First-principles data

compound & symmetry & case & theory & remark & C_Q(¹¹⁵In) [MHz] & spin density integrated over the atom's Voronoi cell [electrons] \\
\hline
InGaZnO4 & P2/m & N on O's site, Ga and Zn ordered in rows, charge +1, spin 1, on the O site with 2 Ga and 2 Zn at a mean 1.99 Å, about Cs symmetry, nucleus: In with 6 O at 2.15 to 2.25 Å, 3.12 Å from the atom with the most spin & DD-PBE0 on HSE06 geometries & this charge is never the stable one & 194 & -0.003 \\